First-principles data

Crystal  Space group  System  Method  Remark  Result  experiment
orthorhombic ordered CdSnS₀.₅SeTe₀.₅  Pmm2, orthorhombic  2 + 2 superlattice  r2SCAN  -  cell volume per atom 25.8 Å3/atom  -
trigonal BiAg₂Ba₂As  P-3m1, trigonal  2 + 2 superlattice  PBEsol  -  cell volume per atom 29.4 Å3/atom  -
tetragonal SiSe₂  I-42d, tetragonal  -  PW91  -  computed energy band gap 2.32 eV  SiSe2 (phase not stated): band gap 2.4 eV
monoclinic TiTaV₂C₄  P2/m, monoclinic  1 + 1 superlattice  LAK  doubtful: the average over energy may be far from the value at the Fermi level itself, and can even change the other way  electronic density of states near the Fermi level (within about 0.4 eV) 0.403 states/eV per atom  -
monoclinic ordered Hf₀.₂₅Zr₀.₂₅Ti₀.₅Ge  P2/m, monoclinic  2 + 2 superlattice  PBEsol  -  electronic density of states near the Fermi level (within about 0.4 eV) 0.535 states/eV per atom  -
WTe₂  -  nanosheet, two layers, parallel, Te over a hollow  rev-vdW-DF2  doubtful  VBM depth below vacuum 4.90 eV  -
monoclinic WSSe  Cm, monoclinic  -  PBE+D3(BJ)  -  lattice parameter a 12.67 Å; lattice constant b 3.221 Å; unit-cell edge length c 5.573 Å; calculated density 8.722 g cm⁻³; average nearest-neighbor distance ⟨dNN⟩ 2.448 Å; lattice parameter β (conventional cell) 99.17 deg  -
orthorhombic SnCu₂Mg₂Sb  Pmn2₁, orthorhombic  2 + 2 superlattice  PET-OMat-S (machine-learned potential)  -  cell volume per atom 20.1 Å3/atom  -
monoclinic SnVSe₂S₂  P2/m, monoclinic  2 + 2 superlattice  PBE+D3(BJ)  -  calculated density 5.188 g cm⁻³; average nearest-neighbor distance ⟨dNN⟩ 2.475 Å; lattice parameter a 6.450 Å; lattice constant b 3.483 Å; unit-cell edge length c 11.16 Å; lattice parameter β (conventional cell) 91.44 deg  -
trigonal ordered HfSTe₀.₅Se₀.₅  P3m1, trigonal  4 + 4 superlattice  PBE+D3(BJ)  -  calculated density 7.257 g cm⁻³; average nearest-neighbor distance ⟨dNN⟩ 2.613 Å; lattice parameter a 3.690 Å; unit-cell edge length c 48.72 Å; mean interatomic distance between selenium and its 3 nearest neighbouring atoms 2.675 Å; mean interatomic distance between tellurium and its 3 nearest neighbouring atoms 2.876 Å  -
trigonal ordered Cd₀.₅Zn₀.₅S  P3m1, trigonal  -  MACE-MPA-0 (machine-learned potential)  -  E_form -0.70 eV/atom  -
InSe  -  nanosheet, two layers, turned 180°, Se over Se  HSE06@PBE  -  EA 4.30 eV  -